First-principles data

Sc2InAlN4(010) surface in C2/m, No. 12, slab thickness = 6.4 Å by PBE => valence band maximum below the vacuum level 3.92 eV